Calculated properties

PBEsol gives LiNaS4SbSc [#10] a mean electronic dielectric constant ε_∞ of 8.614 and a zero-frequency electronic refractive index (directional average) of 2.935.
PBEsol predicts that Ca2Pb2STe3 [#139] (remark: doubtful) has a mean electronic dielectric constant ε_∞ of 15.99 and a zero-frequency electronic refractive index (directional average) of 3.998.
PBEsol predicts that As2BiK4Mg4Sb [#107] (remark: doubtful) has a mean electronic dielectric constant ε_∞ of 7.883 and a zero-frequency electronic refractive index (directional average) of 2.808.
PBEsol predicts that C3N6Y2 [#12] has a mean electronic dielectric constant ε_∞ of 4.658 and a zero-frequency electronic refractive index (directional average) of 2.158.
PBEsol gives KRhSSe [#12] (remark: doubtful) a mean electronic dielectric constant ε_∞ of 10.95 and a zero-frequency electronic refractive index (directional average) of 3.309.
PBEsol gives Ba2S3Se [#1] (remark: doubtful) a mean electronic dielectric constant ε_∞ of 6.474 and a zero-frequency electronic refractive index (directional average) of 2.544.